According to PBEsol ΔSCF on r2SCAN+rVV10 geometries, a surface Ru atom (bonded to 9 Ru, and to N of the adsorbate; 1.2 Å below the adsorbate-free surface's top heavy atom) beside intact adsorbed N2O on O(2×2)/Ru(0001) surface with hcp-site O at 1/4 ML coverage (surface coverage 0.99 nm⁻²) (remark: at best metastable, as a reacted form is lower) has a Ru 3d5/2 BE (vs. E_F, one-point calibration to experiment) of 279.79 eV and a binding energy offset of the ruthenium 3d5/2 photoemission peak from the substrate's own peak of -0.21 eV.